| Formula | Space group | Functional | Result |
|---|---|---|---|
| Dy₂O₂(O₂) | No. 164 | r2SCAN | calculated density 7.95 g cm⁻³; energy relative to the most stable decomposition products 128 meV atom⁻¹ |
| CdAl₃Sb₃Te | No. 25 | r2SCAN | bulk modulus K 51 GPa |